First-principles data

VSn2Se6 (space group R-3), sheet, 1 layer by optB88-vdW → vacuum work function 6.0 eV
ZrTi₄Mn (110) (space group No. 12), thickness t = 7.8 Å by DFT-LDA (remark: doubtful: the cells may differ in a second way, such as a distortion that only some of them made, so their differences needn't come from the stated change) → vacuum work function 3.9 eV
HfTe (space group P-6m2), (11-20) surface, 11.1 Å film by WC+SOC → vacuum work function 3.6 eV
In₂GaTeSe₂, neutral vacant gallium site (Va_Ga) (next to 1 In and 3 Te) in a sheet, periodic cell with 36 atoms by GGA-PBEsol (remark: doubtful) → vacuum work function 5.4 eV
NpAs₂ (100) (space group No. 129), thickness t = 9.8 Å by GGA-PBEsol → vacuum work function 3.9 eV
Mn5Ga6 (space group Immm), (001) surface, 11.8 Å film by HSE → vacuum work function 4.3 eV
PoBiBr (space group No. 156), 2D form, N = 3 layers by MS2 (remark: doubtful: the k-mesh, or the interpolation on it, may be too coarse) → vacuum work function 3.7 eV
CsCo₂P₂ (101) (space group No. 139), thickness t = 14.1 Å by DFT-LDA (remark: doubtful) → vacuum work function 4.0 eV
InTeS2 (space group R-3m), (10-10) surface, 6.5 Å film by GGA-PBEsol → vacuum work function 5.1 eV
ScHfRhZn (110) (space group No. 99), thickness t = 4.6 Å by r²SCAN → vacuum work function 3.9 eV
PtAuAg₂ (010) (space group No. 12), thickness t = 5.6 Å by r²SCAN (remark: doubtful) → vacuum work function 4.5 eV
ZrRhAu (110) (space group No. 107), thickness t = 12.1 Å by GGA-PBEsol → vacuum work function 4.3 eV
Heusler TaNi₂Ga (110), thickness t = 8.4 Å by HSE → vacuum work function 4.5 eV
Na₂Cu₂CrTe₄ (010) (space group No. 12), thickness t = 5.9 Å by GGA-PBEsol → vacuum work function 4.1 eV
Pt3O4 (space group Pm-3n), (111) surface, 4.8 Å film by SOGGA → vacuum work function 5.3 eV
Mg3RhAg2 (space group P-3m1), (10-10) surface, 7.8 Å film by r²SCAN+D3(BJ)-ATM → vacuum work function 3.8 eV
Ta2Mo3 (space group P4/mmm), (110) surface, 6.7 Å film by HSE → vacuum work function 4.7 eV
CaLaRh₄In₂ (112̄0) (space group No. 187), thickness t = 11.3 Å by optB88-vdW → vacuum work function 3.8 eV
HfFe4Ge6 (space group I-42m), (001) surface, 4.3 Å film by GGA-PBEsol → vacuum work function 4.4 eV
SrZn, (001)-oriented film, roughly 12 Å in thickness, outermost Zn sites occupied by Si by GGA-PBEsol (remark: doubtful: the cells may differ in a second way, such as a distortion that only some of them made, so their differences needn't come from the stated change) → vacuum work function 2.4 eV
AgCu3, (110) film, about 8 Å thick ({100} on the underlying cubic axes), with Rh for the outermost Ag by r²SCAN → vacuum work function 4.7 eV
VCoNi₂Si₅ (010) (space group No. 44), thickness t = 5.7 Å by DFT-LDA → vacuum work function 5.0 eV
La₂Pd₆P, (0001)-oriented film, thickness t ≈ 11 Å (ordered-cell indices), Pt substitution at the outermost Pd sites by HSEsol (remark: doubtful: this k-mesh is coarse for a metal) → vacuum work function 4.4 eV
TaIrSi (space group Pnma), (001) surface, 3.6 Å film by HSE12s → vacuum work function 4.2 eV